Computed values

1. the Σ3 (77-8)/(-1-14)[1-10] asymmetric tilt grain boundary in bcc Ta: r2SCAN shortest Ta-Ta distance 2.59 Å